| Crystal | Symmetry | System | Functional | MLIP-based SCPH lowest static phonon frequency of the superlattice at room temperature [cm^-1] | Lowest cell-doubling ω_static (SCPH, 300 K, MLIP) [cm^-1] | Lowest static optical phonon frequency at Γ, if that mode is polar (SCPH, ML potential, 300 K) [cm^-1] | SCPH anharmonicity parameter σ at room temperature with quantum nuclear motion, using a machine-learning interatomic potential | Vibrational free energy at room temperature from SCPH with a machine-learned potential [meV/atom] | Temperature above which the structure is dynamically stable by SCPH with a machine-learning interatomic potential [K] |
|---|---|---|---|---|---|---|---|---|---|
| ordered Bi2Se2.5S0.5 | #12 | temperature: 300 | PET-MAD, anharmonic (SCPH), on a structure that the potential relaxed and DFT didn't | 10 | 15 | 22 | 0.36 | -69.0 | 40 |